TaNb2Ge6 (space group C222, orthorhombic), (001) facet, 13.5-Å-thick slab by BEEF-vdW (remark: doubtful: it includes the strain energy of another functional's geometry) => surface energy σ 1.7 J/m²
NbCoGe (space group Pnma, orthorhombic), (001) facet, 7.1-Å-thick slab by SevenNet-l3i5 (machine-learned potential) => surface energy σ 2.1 J/m²
BiMnSe3 (space group P21/m, monoclinic), (100) facet, 12.0-Å-thick slab by r²SCAN (remark: doubtful: it includes the strain energy of another functional's geometry) => surface energy σ 0.1 J/m²
Ag2CrGaF8 (space group Cmmm, orthorhombic), (010) facet, 11.4-Å-thick slab by PET-OMat-S (machine-learned potential) => surface energy σ 0.1 J/m²